First-principles data

Compound; Space group; Functional; Remark; Alloy formation enthalpy from the C2/m parent compounds SrPbBr₄ and BaPbBr₄ [meV per atom]
BaSrPb₂Br₈; P-1, no. 2; hybrid DFT (HSE06); doubtful: it includes the strain energy of another functional's geometry; 1.335